First-principles data

LiZrCu2P2 (P-3m1), no spin by DFT-r2SCAN -> density 5.24 g cm⁻³, cohesive energy 4.37 eV atom⁻¹, DOS at EF 0.26 per eV per atom
NaMn2CrO6 (Cm, #8) by r2SCAN+rVV10 -> density 3.95 g cm⁻³, energy relative to competing phases 13 meV atom⁻¹, cohesive energy 5.08 eV atom⁻¹
Pb4Fe2O7 (C2/m, #12) by r2SCAN+U -> density 8.58 g cm⁻³, energy relative to competing phases 95 meV atom⁻¹
K2VO(P2O7) (P4bm, #100) by r2SCAN+U -> density 2.85 g cm⁻³, energy relative to competing phases 2 meV atom⁻¹
Ag2HfS3 (C2/c, #15) by DFT-r2SCAN -> density 6.82 g cm⁻³, energy relative to competing phases 90 meV atom⁻¹, cohesive energy 4.37 eV atom⁻¹
Zn3FeSe3S (Pmm2, #25) by DFT-r2SCAN -> density 4.94 g cm⁻³, energy relative to competing phases 40 meV atom⁻¹, cohesive energy 3.19 eV atom⁻¹
Pd2As2Se3 (Pmn21, #31) by DFT-r2SCAN -> density 5.59 g cm⁻³, cohesive energy 3.36 eV atom⁻¹
SrZnHf2O6 (R3) by DFT-r2SCAN -> density 7.92 g cm⁻³, energy relative to competing phases 111 meV atom⁻¹, cohesive energy 6.49 eV atom⁻¹